DFT results

[LDA] In3BiAlSb3 (space group R3m), Ge substituting for Al, 1 in 4 (remark: doubtful: it includes the strain energy of another functional's geometry): substitution energy = 0.93 eV
[PBE] Al₃SiSnY₂ (space group Cm, #8), Sb-for-Sn substitution (SbSn), 1 out of 4 (remark: doubtful: it includes the strain energy of another functional's geometry): substitution energy = -0.29 eV